Calculated properties

* K2Te in Fm-3m, at 1.5 GPa: DFT-PBEsol Poisson's ratio (Voigt–Reuss–Hill average) 0.358, polycrystalline P-wave velocity 3.281 km/s, polycrystalline transverse sound velocity 1.545 km/s, Debye characteristic temperature from elastic data 150.9 K